Simulation summary

HSE06@PBE predicts that ordered InSe₀.₇₅S₀.₂₅ in No. 8 has a calculated minimum direct band gap of 1.006 eV.
RPBE gives the (001) surface of beta-tin Si in I41/amd (9.8 Å film) (remark: doubtful) a mean density of states in a window of roughly ±0.2 eV centred on EF of 0.375 states/eV per atom.
PBE+D3(BJ) gives a two-dimensional structure of Bi₂Sb₂As₃Br₃ in No. 8 (1 layer) an E_form of -0.2 eV atom⁻¹.
PBE gives the (11-20) surface of Sc2Al in P63/mmc (9.8 Å film) a nearest-neighbor distance averaged over all atoms of 2.922 Å, an extent of the slab's atomic coordinates along the surface normal of 7.749 Å and a minimum nearest-neighbour distance of 2.820 Å.
WC gives SnZrTi₂O₈ in No. 82 a me* of 1.11 m_e.
SevenNet-0 (machine-learned potential) predicts that TiTa2NbO8 in C2/m has an atomic volume of 12 Å3/atom.
PBEsol gives V substituting for Ti in ZrTiO4 in Pmma (1 in 8) an energy of substitution of 2.6 eV.
r2SCAN gives GaTi₂As₃ in No. 187 a unit cell dimension a of 3.621 Å and a lattice parameter c of 10.27 Å.
PBE predicts that CaGa2Sb2 in R-3m has an atomic volume of 29 Å3/atom.
PBEsol gives C substituting for Ge (site 2 of 5) in SnGe5Se2Te4 in Cm (10% C) a unit cell dimension a of 21.04 Å, a lattice constant b of 4.071 Å, a lattice parameter c of 7.392 Å, a mean dopant-site bond length (CN = 6) of 2.825 Å and a relative change in volume per atom of -2.212 %.
LAK gives the point defect Mg_Sb (site 1 of 2) in GeSb₂S₄ in No. 160 (1 in 8) (remark: doubtful: it includes the strain energy of another functional's geometry) an energy of substitution of -3.2 eV.
r2SCAN predicts that ordered AuBr₀.₅Cl₀.₅ in No. 109 has an atomic volume of 28 Å3/atom.